Calculated properties

| Crystal | Symmetry | System | Functional | Result |
|---|---|---|---|---|
| Cu2GaS2Br | I-4m2 | - | HSE06 hybrid DFT | calculated smallest valence-to-conduction band separation at the same k-point 1.67 eV |
| CaGe2O5 | P-1 | gap: G0W0, wavelength: 589, thickness: 500 | G₀W₀@r2SCAN | calculated G0W0 band gap to which the spectrum is shifted 5.47 eV |
| Li3AuC4 | No. 155 | - | r2SCAN meta-GGA | net spin moment 0.00 μB/atom |
| Co2F5 | No. 15 | - | r2SCAN+U | mean atomic volume 12.0 Å3/atom |